Relaxed structures from a DFT study of interstitial Zn near the interface of amorphous SiO2 on amorphous InGaZnO4 (model 2)

They can include metastable forms and reference structures, such as a clean host or a free molecule. Learned potentials proposed many of the starting structures, and made any amorphous part.

A periodic cell (Ga40In40O300Si70Zn41, charge +1, net moment 1 μB), relaxed in HSE06:
491
Lattice="11 11 0 -11 11 0 0 0 26.7144" pbc="T T T"
In -2.651 5.691 0.056
In -0.002 9.035 0.078
O -7.477 9.069 0.114
O 3.535 9.064 0.126
O -4.048 12.389 0.142
In -2.669 16.68 0.056
In -0.011 20.045 0.075
Zn -1.991 12.146 0.205
Zn 8.997 12.145 0.218
O 6.938 12.414 0.153
O -3.782 14.879 0.522
Zn -0.296 3.501 0.625
O -3.788 3.908 0.554
Zn -0.294 14.511 0.622
O -4.288 6.861 0.719
O 6.713 6.87 0.741
O -4.187 9.426 0.906
O 6.813 9.437 0.929
Zn -5.134 11.08 0.925
Zn 5.867 11.093 0.932
O -1.254 10.553 0.984
O 9.738 10.554 0.995
Ga -8.462 10.533 1.101
Ga 2.549 10.526 1.091
Zn 2.691 7.577 1.232
Zn 2.681 18.578 1.218
O -1.218 7.862 1.353
O -1.216 18.86 1.351
Zn 2.325 2.577 1.736
O 3.982 6.273 1.735
Zn 2.337 13.584 1.732
O 3.978 17.265 1.701
O -1.508 2.396 1.763
O 1.474 9.177 1.81
O -6.775 11.027 1.795
O 4.227 11.018 1.806
O -1.497 13.391 1.756
O 1.463 20.18 1.81
O 0.974 4.078 2.036
O 0.979 15.077 2.04
O -1.946 5.336 2.07
O 1.627 11.862 2.131
O -1.956 16.328 2.052
O -9.373 11.859 2.161
Zn -0.278 6.537 2.334
In -2.49 9.248 2.263
In 8.516 9.23 2.276
Zn -0.27 17.535 2.323
Zn -0.445 0.752 2.431
Zn -0.453 11.755 2.429
In -3.101 3.439 2.606
In -5.252 6.656 2.579
In 5.748 6.67 2.605
In -3.095 14.433 2.591
O 1.511 17.839 2.941
O 1.499 6.834 2.957
O 3.492 14.344 3.014
O -7.511 14.351 2.996
In 2.86 5.277 3.213
In 2.865 16.278 3.194
O -3.528 7.658 3.442
O -4.393 13.046 3.405
O 6.601 13.037 3.409
O 7.47 7.652 3.46
Ga -6.438 10.288 3.476
Ga 4.557 10.27 3.488
O -2.073 10.835 3.541
O 8.927 10.82 3.544
Ga 1.642 8.587 3.631
Ga 1.627 19.597 3.631
O -4.231 5.087 3.652
O -7.474 8.787 3.726
O 3.536 8.762 3.741
O -4.239 16.088 3.654
In 0.079 3.627 3.837
Ga -2.502 6.004 3.809
O -4.641 10.224 3.772
O 6.348 10.202 3.805
Ga -2.495 16.988 3.8
In 0.095 14.616 3.85
Zn -6.194 13.422 4.017
Zn 4.806 13.416 4.046
O 0.15 1.651 4.239
Zn 1.919 11.781 4.179
O 0.194 12.639 4.249
Zn -9.095 11.824 4.258
O -1.847 4.059 4.394
O -0.924 6.709 4.425
Ga -3.639 11.698 4.442
Ga 7.37 11.672 4.408
O -1.839 15.06 4.369
O 4.463 17.286 4.398
O -0.916 17.725 4.376
O 4.439 6.273 4.45
O -7.145 11.646 4.503
O 3.844 11.635 4.501
O 0.929 9.999 4.611
O 0.911 21.013 4.619
O 1.535 4.657 5.102
Zn -4.096 8.714 5.101
Zn 6.865 8.689 5.136
Zn -0.925 11.113 5.141
O 1.553 15.655 5.103
Zn 10.083 11.118 5.151
Ga -5.263 16.16 5.334
Ga 5.749 16.185 5.337
Ga -7.274 7.748 5.422
Ga 3.714 7.729 5.481
O 1.786 7.785 5.57
O -6.439 14.668 5.6
O 4.575 14.701 5.622
O 1.787 18.792 5.551
O 8.599 12.341 5.66
O -2.369 12.378 5.663
O -5.964 9.039 5.958
O 4.996 9.038 6.008
Ga 2.765 3.616 6.125
In 0.25 6.354 6.122
O -4.325 6.748 6.13
O -2.684 9.586 6.12
O 8.292 9.574 6.124
Ga 2.79 14.646 6.13
In 0.205 17.371 6.104
O 6.625 6.781 6.151
O -4.827 11.981 6.258
O 6.127 11.995 6.294
O -8.666 12.815 6.284
In -1.991 3.246 6.397
O -3.951 4.244 6.421
O 2.455 12.83 6.35
In -1.978 14.295 6.417
O -3.969 15.261 6.411
Ga 1.097 9.471 6.461
In -6.685 11.089 6.509
In 4.268 11.11 6.535
Ga 1.103 20.489 6.461
O -0.008 10.96 6.899
O -0.012 21.971 6.929
O -1.486 16.348 7.004
O 4.012 17.687 6.97
O -1.428 5.32 7.106
O 3.935 6.708 7.082
Ga -3.241 5.807 7.322
O -8.299 9.911 7.258
O 2.668 9.927 7.308
Zn -3.132 11.419 7.302
Zn 7.812 11.396 7.286
Ga 0.911 12.453 7.339
Zn -4.853 13.721 7.266
Zn 6.154 13.717 7.303
O -0.075 14.004 7.292
Ga -3.257 16.847 7.296
Ga 0.869 1.498 7.413
O -0.158 3.013 7.417
Zn -5.416 7.787 7.467
Zn 5.529 7.761 7.524
O -0.129 8.342 7.479
O -0.122 19.338 7.469
Ga -1.954 8.854 7.598
Ga -1.925 19.875 7.58
O 2.788 4.095 7.89
O 2.723 15.164 7.927
O -2.972 13.323 8.137
O 8.037 13.292 8.144
O 1.091 17.154 8.138
O 1.068 6.125 8.214
Ga 3.008 17.079 8.328
Ga 2.942 5.909 8.367
O -2.788 7.401 8.358
O -2.68 18.416 8.405
Zn 0.692 15.274 8.477
Zn -0.058 4.542 8.619
O 4.407 11.629 8.648
O -6.604 11.654 8.59
O -2.653 10.123 8.805
O 8.37 10.145 8.79
Zn -7.7 13.495 8.883
Zn 3.343 13.484 8.87
O -5.602 8.758 9.048
O 1.624 12.497 9.041
O -5.596 14.087 9.014
O 5.353 14.084 9.037
O -3.967 16.42 9.012
O -3.769 5.232 9.065
O 5.434 8.763 9.09
O -9.395 12.449 9.107
In -7.463 9.749 9.157
In 3.552 9.726 9.197
Ga 0.635 18.772 9.241
Ga 0.645 7.857 9.266
O 2.575 18.754 9.502
O 2.549 7.828 9.658
O 4.264 16.836 9.705
Ga -2.406 2.732 9.813
Ga -2.285 6.2 9.828
Ga -2.482 13.71 9.846
Ga -2.378 17.145 9.824
O 4.049 5.723 9.869
Ga -5.408 15.684 9.899
Ga 5.683 15.676 9.907
Zn 9.831 10.585 10.019
O 0.454 9.593 10.119
Zn -1.226 10.578 10.077
O -1.116 12.52 10.121
O 0.432 20.492 10.068
O -1.081 1.515 10.249
O -1.499 4.401 10.152
O -0.685 7.092 10.259
In -4.009 8.966 10.317
In 7.087 8.979 10.265
O -1.804 15.403 10.311
In -5.73 12.376 10.411
Ga 0.599 12.988 10.448
O -0.586 17.884 10.391
In 5.239 12.364 10.479
O 0.99 14.866 10.518
Ga 0.662 2.011 10.553
O 1.032 3.804 10.903
O -7.315 13.668 10.856
O 3.621 13.65 10.912
O -7.58 10.592 11.037
Ga 3.771 18.11 11.038
O 3.486 10.613 11.096
O -3.705 13.086 11.135
O 7.327 13.188 11.094
O -3.119 7.149 11.189
Ga 3.612 7.105 11.175
O -3.097 18.151 11.214
O -4.985 10.63 11.309
O 6.124 10.634 11.328
Zn -0.335 16.037 11.434
O 8.733 9.722 11.524
O -2.345 9.759 11.565
Ga 2.587 14.948 11.567
Ga 2.736 3.945 11.674
In -9.472 10.107 11.729
O -5.066 15.743 11.722
O 5.944 15.789 11.733
O -5.677 7.894 11.829
In 1.563 10.144 11.791
Zn -0.418 4.713 11.937
O 5.271 7.812 11.851
O 0.82 12.116 12.008
O 0.899 1.089 12.121
O 3.006 16.694 12.07
O 2.73 19.267 12.193
O 2.919 5.726 12.284
In -1.377 7.985 12.276
In -1.341 18.906 12.306
O 2.719 8.365 12.422
In 7.722 11.463 12.359
In -3.489 11.352 12.517
In -6.64 9.646 12.708
In 4.517 9.63 12.654
Zn -4.116 14.359 12.666
Zn 6.852 14.404 12.719
In -4.281 6.446 12.783
In -4.346 17.389 12.758
O -0.244 6.356 12.858
O -0.067 17.111 13
Zn 1.653 17.961 13.041
O 0.244 20.014 13.202
Zn 1.426 7.113 13.254
O 0.245 9.105 13.35
O 1.98 14.688 13.291
O 2.591 3.437 13.445
O 6.183 12.759 13.43
O -0.682 3.45 13.604
O -2.952 4.696 13.606
O -4.855 12.836 13.553
O -2.965 15.577 13.676
O -8.632 10.373 13.802
O -2.797 18.428 13.847
In 0.945 2.124 13.876
O -2.871 7.626 13.88
O 2.123 10.828 13.891
O 8.971 11.626 13.881
In 1.018 12.835 13.921
O -0.659 14.247 14.009
In 3.854 15.814 14.013
O -2.277 11.514 14.068
O -5.496 10.48 14.168
In 3.406 5.096 14.302
O 5.382 10.475 14.258
O 5.24 6.2 14.393
O -5.615 6.319 14.408
Zn 0.648 15.782 14.467
Si 1.062 20.724 14.457
Si -1.83 4.054 14.612
Si 0.979 9.92 14.566
Si 5.532 12.004 14.722
Si -1.951 14.895 14.739
Si -5.488 11.976 14.777
O 2.153 17.207 15.016
O 2.135 6.527 15.121
O -10.868 10.918 15.06
O 4.106 12.696 15.127
Si 9.494 10.875 15.173
O -0.023 11.049 15.189
O -6.952 12.537 15.195
O 8.978 9.361 15.319
Si -2.932 8.035 15.446
Si -1.646 10.856 15.356
Si -2.847 18.999 15.364
O -2.643 2.954 15.49
O -7.12 8.124 15.537
O 4.019 8.227 15.623
O -1.97 9.307 15.6
O 1.671 13.741 15.643
O 1.291 19.62 15.606
O 1.571 2.474 15.733
Si 5.27 7.211 15.692
Si -5.743 7.285 15.711
O 6.583 8.109 15.739
O -2.834 13.954 15.69
O -1.111 4.978 15.759
O -4.498 8.282 15.828
O 1.458 8.96 15.753
O -1.138 15.928 15.812
O 6.515 12.158 16.01
Si 2.424 18.536 15.973
Si 2.515 7.797 16.073
O -4.591 12.082 16.135
Si -7.904 13.414 16.139
Si 3.167 13.529 16.142
O 3.821 3.981 16.178
O 3.912 15.025 16.248
O -2.468 6.968 16.546
O 9.078 11.643 16.517
Si 7.929 12.774 16.504
O -2.228 18.107 16.539
O -2.039 11.638 16.699
Si -3.214 12.73 16.669
O 5.073 6.2 16.938
O -5.93 6.297 16.979
Si -1.59 5.747 17.107
Si -1.649 16.748 17.154
Si 4.597 4.746 17.446
Si 4.736 15.793 17.445
O 2.545 7.554 17.648
O 3.1 12.877 17.595
O 2.441 18.359 17.566
O -7.875 12.932 17.661
O 6.086 15.018 17.734
O -5.147 14.9 17.907
O -2.762 15.907 17.939
O 7.876 13.271 18.038
O -2.473 4.826 18.085
O -0.422 6.316 18.076
O -3.247 13.28 18.18
O -0.491 17.126 18.199
O 0.725 0.755 18.413
O 0.723 11.808 18.409
Si -3.549 3.734 18.548
Si -3.691 14.763 18.596
O 3.585 4.875 18.665
O 3.801 15.746 18.732
Si -9 12.731 18.795
Si 2.01 12.771 18.772
Si 2.54 18.848 19.115
Si 2.57 7.947 19.215
O 1.431 14.204 19.246
O 1.403 3.146 19.282
O -8.061 9.397 19.327
O -1.12 9.786 19.251
O -1.153 20.748 19.269
O 2.992 9.479 19.463
Si 10.849 11.013 19.571
Si -0.152 11.069 19.569
Si -0.15 6.582 19.663
O 1.127 7.554 19.791
Si -0.161 17.515 19.751
O 1.119 18.482 19.762
O -8.11 12.007 19.939
O 2.906 12.097 19.939
O 3.645 18.023 19.931
O 3.636 7.071 20.032
O -3.749 3.776 20.137
Si 3.752 5.479 20.169
O -3.689 14.883 20.189
Si 3.834 16.452 20.189
O -1.056 1.108 20.368
O 0.097 5.149 20.399
O -1.317 7.438 20.407
O -1.09 12.146 20.351
Si -8.439 10.515 20.456
Si 2.566 10.634 20.522
O 0.12 16.115 20.527
O -1.311 18.409 20.468
Si 1.222 4.001 20.643
Si -1.703 8.999 20.589
O -10.033 10.438 20.603
O 0.97 10.55 20.628
Si -1.712 19.973 20.625
Si 1.278 14.982 20.662
O 5.201 5.247 20.762
O 5.255 16.314 20.873
O 2.598 4.771 21.033
O 7.701 9.034 20.984
O -3.289 9.062 20.957
O 2.653 15.758 21.033
Si 6.475 15.421 21.401
Si -4.565 15.47 21.415
O 0.937 2.909 21.798
O -1.167 9.985 21.819
O 9.829 9.965 21.846
Si -1.601 11.594 21.795
Si 9.403 11.575 21.807
O 1.017 13.846 21.777
O -7.764 10.346 21.883
O -3.217 11.538 21.918
O 7.785 11.525 21.902
O 3.207 10.52 21.967
O -3.581 5.403 22.224
Si -3.729 10.006 22.232
Si 7.25 10.005 22.234
O -5.313 9.86 22.33
O 5.659 9.884 22.31
O 5.842 14.229 22.278
O -5.177 14.262 22.28
O -3.699 16.503 22.262
O -0.944 12.517 22.936
O -0.963 1.513 22.951
Si -6.605 10.566 22.966
Si 4.408 10.604 23.016
Si 0.45 2.276 23.193
Si 0.473 13.267 23.177
O -6.205 12.09 23.303
O -1.338 4.987 23.408
O -2.186 7.381 23.358
O 4.874 12.087 23.429
O -1.411 15.988 23.408
O -2.195 18.399 23.384
Si -2.712 5.849 23.502
Si -2.767 16.883 23.52
Si -5.747 13.595 23.61
Si 5.289 13.619 23.641
O -3.119 9.715 23.713
O 7.843 9.723 23.724
O -9.627 12.221 24.028
O 1.391 12.232 24.036
O -7.085 14.335 24.197
O 3.935 14.355 24.194
O 0.461 14.494 24.206
O 0.478 3.472 24.262
O 0.964 5.994 24.306
O -7.112 9.888 24.329
O 3.892 9.873 24.344
O 0.915 17.011 24.293
Si -2.114 8.63 24.385
Si -2.13 19.657 24.399
Si -0.204 4.893 24.522
Si -0.245 15.897 24.496
O 3.246 7.323 24.818
O -4.594 13.742 24.751
O 6.438 13.815 24.775
O 3.211 18.342 24.797
O -3.445 5.592 24.886
O -0.68 9.119 24.857
O -3.495 16.619 24.904
O -0.698 20.165 24.857
Si 2.078 6.367 25.413
Si 4.018 8.644 25.366
Si -7 8.653 25.352
Si 2.044 17.381 25.39
O -5.419 8.314 25.456
O 5.6 8.324 25.469
Si 1.19 1.275 25.655
Si 3.448 3.509 25.728
Si 1.2 12.28 25.659
Si 3.446 14.531 25.719
O -2.833 8.136 25.783
O -2.827 19.157 25.804
O 2.774 4.956 25.942
O 2.747 15.97 25.911
O -0.798 15.898 26.04
O -0.775 4.912 26.059
O -0.229 1.828 26.194
O -0.22 12.84 26.183
O 2.353 2.37 26.267
O -9.473 10.822 26.267
O 1.536 10.824 26.261
O 2.36 13.383 26.263
Si -4.665 13.841 26.37
Si 6.334 13.876 26.392
Si -4.253 8.21 26.536
O 1.328 7.148 26.608
Si 6.755 8.219 26.56
O 1.307 18.156 26.597
O -6.261 14.14 26.676
O 4.734 14.175 26.68
